Simulation summary

gamma-TeO2 (P212121); r2SCAN; modulus of rigidity (G) 29 GPa; Young's modulus E 65 GPa; vs experiment: TeO2 (amorphous): Young's modulus = 50.7 GPa (298 K, ultrasonic); TeO2 (paratellurite, P41212): shear modulus = 20.4 GPa (298 K, isotropic average)
ZrMnP (Pnma, #62); r2SCAN; modulus of rigidity (G) 111 GPa; Young's modulus E 271 GPa
HoRhIn (P-62m); r2SCAN; modulus of rigidity (G) 32 GPa; Young's modulus E 88 GPa
HfPdSi (Pnma, #62); r2SCAN; modulus of rigidity (G) 101 GPa; Young's modulus E 256 GPa
LiCu3TiSe4 (P-43m, #215); r2SCAN+rVV10; modulus of rigidity (G) 22 GPa; Young's modulus E 58 GPa
tungsten aluminum boride (Cmcm, #63); r2SCAN; modulus of rigidity (G) 160 GPa; Young's modulus E 395 GPa
Ca6Sn2O (Fm-3m, #225); r2SCAN; modulus of rigidity (G) 39 GPa; Young's modulus E 91 GPa
Ba15SrCu8O24 (C2, #5); r2SCAN+U; modulus of rigidity (G) 42 GPa; Young's modulus E 109 GPa